Calculated properties

GGA-PBE predicts that HfTi2VSi4 (hafnium titanium vanadium silicide) (Pmmm, #47) has a mass per unit volume of 6.070 g/cm^3, a mean NN distance of 2.587 Å, an a-axis length of 3.615 Å, a cell length b of 4.367 Å, a lattice parameter c of 7.583 Å and an average of the 12 shortest interatomic distances from the Hf site of 2.825 Å.

GGA-PBEsol gives Ge3N4 (I-43d) an a-axis length of 6.812 Å, a mass per unit volume of 5.755 g/cm^3 and a mean NN distance of 1.849 Å. Experimentally, Ge3N4 (hexagonal) has a density of 5.25 g/cm³ (powder, 298 K).

GGA-PBE gives spinel CdCr2S4 (Fd-3m, #227) (-0.5% biaxial strain in the (001) plane) a net magnetization of 0.86 μB per atom. In experiments on unstrained CdCr2S4 (spinel, Fd-3m), the saturation moment per atom is 0.86 μB.

GGA-PBEsol gives alpha-quartz O2Si (P3_221, #154) (+2% biaxial strain in the (0001) plane) (remark: doubtful) a lattice strain perpendicular to the (0001) planes of -0.255 %.

LDA predicts that GeHf2O6 (C2, #5) has an effective mass of electrons of 0.69 m0.

GGA-PBE predicts that MnGeS2 (C2/m) (-1% biaxial strain in the (001) plane) has a longest center-to-vertex distance in the Ge coordination polyhedron of 2.708 Å and a lattice strain perpendicular to the (001) planes of 0.854 %.

GGA-PBEsol predicts that WMoO6 (tungsten molybdenum oxide) (P2_1, #4) (-1.5% uniaxial strain along [010]) has an a-axis length of 3.896 Å, a cell length b of 7.476 Å, a mass per unit volume of 5.668 g/cm^3 and a mean NN distance of 1.778 Å.

AM05 predicts that HgCuMgO3 (mercury copper magnesium oxide) (Pmm2, #25) (at 12 GPa) has a computed band gap of 0.00 eV.

GGA-PBEsol gives MgCd2ZnO4 (magnesium cadmium zinc oxide) (Pm, #6) (+3% uniaxial strain along [001], other dimensions held) a mean NN distance of 2.049 Å, a minimum first-shell distance around Mg of 1.989 Å and a longest center-to-vertex distance in the Mg coordination polyhedron of 2.016 Å.

rSCAN gives a 2D sheet of YCl3 (yttrium chloride) a computed band gap of 5.65 eV.

PBE+D3(BJ) gives PtS2Se2Zr (C2/m, #12) a mean atomic volume of 20.9 A^3/atom.

GGA-PBEsol predicts that B20 CoSi (P2_13, #198) (-1% uniaxial strain along [001]) has a mean atomic volume of 10.6 A^3/atom.

PBE+U gives MnCu2Hf2F14 (P1) a mean atomic volume of 13.8 A^3/atom.

LDA predicts that AlBP2 (P-6m2, #187) has an electronic density of states near the Fermi level (within about 0.4 eV) of 0.339 states/eV per atom.

LDA predicts that AlAs2Ga2P (P3m1, #156) (-1.5% biaxial strain in the (11-20) plane) has a mh* (harmonic average over directions) of 0.154 m0, a ΔE vs. the undeformed cell of 5.172 meV/atom and an average in-plane normal stress (+ tensile, − compressive) of -2.603 GPa.

LDA gives ThCr2B6 (Immm) (remark: doubtful: it includes the strain energy of another functional's geometry) a formation energy from the elements of -0.63 eV/atom.